Computed values

[r2SCAN] Fe3Mo [Pm-3n] (remark: doubtful): density = 8.637 g/cm³, mean distance to the nearest neighbour = 2.400 Å, lattice constant a = 4.662 Å, mean distance from the Mo site to its 12 nearest neighbours = 2.606 Å
[SCAN0] Li2GeTe3 [Imm2] (remark: doubtful): calculated band gap = 1.4 eV
[PBEsol] SrCaIr3Rh [R3m]: calculated band gap = 0.0 eV
[HSE06+D3] AsOF [Cc], +3% biaxial (100) strain at constant perpendicular cell length: calculated band gap = 5.6 eV